{"formula": "La₂Pt₄AgAl₃", "sg": "P4̄m2", "xc": "r2SCAN meta-GGA", "occupation n_4d per Ag atom": 9.8, "centroid of the occupied Ag 4d PDOS (E_F = 0) [eV]": -5.19, "occupation n_3p per Al atom": 2.1, "centroid of the occupied Al 3p PDOS (E_F = 0) [eV]": -3.35}
{"formula": "Co₃Pt", "sg": "C2/m", "xc": "r2SCAN meta-GGA", "occupation n_3d per Co atom": 7.7, "centroid of the occupied Co 3d PDOS (E_F = 0) [eV]": -2.84, "occupation n_5d per Pt atom": 9.0, "centroid of the occupied Pt 5d PDOS (E_F = 0) [eV]": -4.18}
{"formula": "Cu2Mn3TiS8", "sg": "R-3m", "xc": "r2SCAN meta-GGA", "occupation n_3d per Cu atom": 9.6, "centroid of the occupied Cu 3d PDOS (E_F = 0) [eV]": -2.56, "occupation n_3d per Mn atom": 5.2, "centroid of the occupied Mn 3d PDOS (E_F = 0) [eV]": -3.72, "occupation n_3d per Ti atom": 2.6, "centroid of the occupied Ti 3d PDOS (E_F = 0) [eV]": -3.39}
{"formula": "Na2BaU2O7", "sg": "I4/mmm", "xc": "r2SCAN+U", "occupation n_5p per Ba atom": 5.9, "band center ε_5p − E_VBM of occupied Ba states [eV]": -11.93, "occupation n_6d per U atom": 1.6, "band center ε_6d − E_VBM of occupied U states [eV]": -3.83, "occupation n_5f per U atom": 2.6, "band center ε_5f − E_VBM of occupied U states [eV]": -1.55}
{"formula": "TlPb₂PuCl₈", "sg": "P2/m", "xc": "r2SCAN+U", "occupation n_6s per Tl atom": 2.0, "band center ε_6s − E_VBM of occupied Tl states [eV]": -3.35, "occupation n_6p per Tl atom": 0.7, "occupation n_6s per Pb atom": 2.0, "band center ε_6s − E_VBM of occupied Pb states [eV]": -6.84, "occupation n_6p per Pb atom": 1.2}
{"formula": "Ca2IrGa", "sg": "R3m", "xc": "r2SCAN+rVV10", "occupation n_5d per Ir atom": 8.4, "centroid of the occupied Ir 5d PDOS (E_F = 0) [eV]": -2.48, "occupation n_4s per Ga atom": 1.4, "centroid of the occupied Ga 4s PDOS (E_F = 0) [eV]": -6.94, "occupation n_4p per Ga atom": 2.6, "centroid of the occupied Ga 4p PDOS (E_F = 0) [eV]": -3.04}
{"formula": "K₂TaTe₃O₁₂", "sg": "R3̄m", "xc": "r2SCAN meta-GGA", "occupation n_5p per Te atom": 1.2, "centroid of the occupied Te 5p PDOS (E_F = 0) [eV]": -8.29, "occupation n_2p per O atom": 4.9, "centroid of the occupied O 2p PDOS (E_F = 0) [eV]": -5.04}
{"formula": "Mn3B7O13I", "sg": "F-43c", "xc": "r2SCAN+U", "occupation n_5p per I atom": 5.6, "band center ε_5p − E_VBM of occupied I states [eV]": -2.06}
{"formula": "Ni₂InSn", "sg": "Pmmn", "xc": "r2SCAN meta-GGA", "occupation n_5s per Sn atom": 1.5, "centroid of the occupied Sn 5s PDOS (E_F = 0) [eV]": -7.40, "occupation n_5p per Sn atom": 2.7, "centroid of the occupied Sn 5p PDOS (E_F = 0) [eV]": -3.32}
{"formula": "Ba3InN", "sg": "C2/m", "xc": "r2SCAN+rVV10", "occupation n_5p per Ba atom": 5.9, "centroid of the occupied Ba 5p PDOS (E_F = 0) [eV]": -13.61, "occupation n_5s per In atom": 1.7, "centroid of the occupied In 5s PDOS (E_F = 0) [eV]": -4.83, "occupation n_5p per In atom": 2.9, "centroid of the occupied In 5p PDOS (E_F = 0) [eV]": -0.65}
{"formula": "Ba₂NiAu", "sg": "Amm2", "xc": "r2SCAN meta-GGA", "occupation n_5p per Ba atom": 6.0, "centroid of the occupied Ba 5p PDOS (E_F = 0) [eV]": -14.23, "occupation n_3d per Ni atom": 9.2, "centroid of the occupied Ni 3d PDOS (E_F = 0) [eV]": -1.10, "occupation n_5d per Au atom": 9.8, "centroid of the occupied Au 5d PDOS (E_F = 0) [eV]": -4.82}
{"formula": "C₁₄H₂₀ClN", "sg": "P2₁", "xc": "r2SCAN+rVV10", "occupation n_2p per C atom": 2.9, "band center ε_2p − E_VBM of occupied C states [eV]": -4.50, "occupation n_1s per H atom": 0.7, "band center ε_1s − E_VBM of occupied H states [eV]": -5.08, "occupation n_2p per N atom": 3.3, "band center ε_2p − E_VBM of occupied N states [eV]": -6.90}
{"formula": "CaYSn6", "sg": "P4/mmm", "xc": "r2SCAN meta-GGA", "occupation n_4d per Y atom": 2.2, "centroid of the occupied Y 4d PDOS (E_F = 0) [eV]": -2.90, "occupation n_5s per Sn atom": 1.6, "centroid of the occupied Sn 5s PDOS (E_F = 0) [eV]": -7.10, "occupation n_5p per Sn atom": 2.6, "centroid of the occupied Sn 5p PDOS (E_F = 0) [eV]": -3.16}
{"formula": "Hf₆Sn₂As", "sg": "P6̄2m", "xc": "r2SCAN meta-GGA", "occupation n_5d per Hf atom": 3.1, "centroid of the occupied Hf 5d PDOS (E_F = 0) [eV]": -2.08, "occupation n_5s per Sn atom": 1.2, "centroid of the occupied Sn 5s PDOS (E_F = 0) [eV]": -8.43, "occupation n_5p per Sn atom": 3.0, "centroid of the occupied Sn 5p PDOS (E_F = 0) [eV]": -3.20}
{"formula": "SrPd5P2", "sg": "Immm", "xc": "r2SCAN meta-GGA", "occupation n_4d per Pd atom": 9.3, "centroid of the occupied Pd 4d PDOS (E_F = 0) [eV]": -3.27, "occupation n_3p per P atom": 3.7, "centroid of the occupied P 3p PDOS (E_F = 0) [eV]": -4.67}
{"formula": "BaZn2InSn", "sg": "P4/nmm", "xc": "r2SCAN meta-GGA", "occupation n_5p per In atom": 2.7, "centroid of the occupied In 5p PDOS (E_F = 0) [eV]": -2.46, "occupation n_5s per Sn atom": 1.7, "centroid of the occupied Sn 5s PDOS (E_F = 0) [eV]": -7.45, "occupation n_5p per Sn atom": 4.0, "centroid of the occupied Sn 5p PDOS (E_F = 0) [eV]": -2.30}